DFT results

With r2SCAN, we obtain for monoclinic SnPt<sub>2</sub>Pd<sub>8</sub> (space group C2/m, no. 12) an elastic stiffness constant C<sub>44</sub> of 80.0 GPa, an elastic stiffness constant C<sub>55</sub> of 32.0 GPa, an elastic stiffness constant C<sub>66</sub> of 73.2 GPa, an elastic stiffness constant C<sub>15</sub> of -17.3 GPa, an elastic stiffness constant C<sub>25</sub> of -7.9 GPa and an elastic stiffness constant C<sub>35</sub> of 20.8 GPa.
With r2SCAN, we obtain for monoclinic GaZn<sub>4</sub>Ag (space group C2/m, no. 12) an optical absorption per unit volume of a small spherical particle in water between 400 and 700 nm of 8.1 μm²/μm³ and an optical absorption per unit volume of a small spherical particle in water between 700 and 1350 nm of 2.3 μm²/μm³.
With r2SCAN, we obtain for tetragonal In<sub>2</sub>AuPt<sub>2</sub> (space group P4/mbm, no. 127) an average QTAIM charge of Pt of -0.82 e, an average QTAIM charge of Au of -0.28 e and an average QTAIM charge of In of 0.96 e.
Calculations on monoclinic HfTeO<sub>5</sub> (space group C2/c, no. 15) with r2SCAN yield a first-order pressure coefficient of the electronic gap of 49.1 meV/GPa, a calculated ∂E<sub>g</sub>/∂(ln V) of -10.3 eV, a calculated direct band gap deformation potential ∂E<sub>g</sub>,dir/∂ln V of -11.3 eV and an incompressibility K of 209 GPa.
Calculations on rhombohedral Pd<sub>8</sub>SrBa<sub>3</sub> (space group R3m, no. 160) with r2SCAN yield a V/N of 21.1 A^3/atom.
With r2SCAN+rVV10, we obtain for triclinic C<sub>21</sub>H<sub>15</sub>ClO<sub>2</sub>S (space group P-1, no. 2) an average QTAIM charge of C of 0.02 e, an average QTAIM charge of H of 0.07 e, an average QTAIM charge of O of -1.24 e, an average QTAIM charge of S of 1.42 e and an average QTAIM charge of Cl of -0.26 e.
Calculations on triclinic Pt<sub>5</sub>Pd<sub>2</sub>Co<sub>2</sub> (space group P-1, no. 2) with r2SCAN yield a log-log slope of magnetic moment versus volume of -0.05 and an incompressibility K of 216 GPa.
Calculations on ThBi (space group Pm-3m) with r2SCAN+rVV10 yield a plasma energy of 3.45 eV, a Fermi-surface rms average of v<sub>F</sub> of 5.03 ×10⁵ m/s, an interconnect figure of merit ρλ of 22.2 ×10⁻¹⁶ Ω m² and a transport spin polarization P<sub>t</sub> of 23 %.
With r2SCAN shifted to the HSE06 gap, we obtain for Sr2BrClF2 (space group P4mm) an ordinary refractive index at 589 nm of 1.74 and a n (E ∥ c, λ = 589 nm) of 1.71.
Calculations on NaRh6Si4 (space group P-6m2) with r2SCAN yield an optical absorption per unit volume of a small spherical particle in water between 400 and 700 nm of 15 μm²/μm³ and an optical absorption per unit volume of a small spherical particle in water between 700 and 1350 nm of 4.7 μm²/μm³.
With r2SCAN+U, we obtain for NiGa2SnO6 (space group R3) an ab-plane hole mass of 5.7 m₀ and a c-axis hole mass m<sub>h</sub>,c of 32 m₀.
With r2SCAN+rVV10, we obtain for Rb2US3 (space group C2/m) a shortest U–S distance of 2.74 Å and a shortest Rb–S distance of 3.13 Å.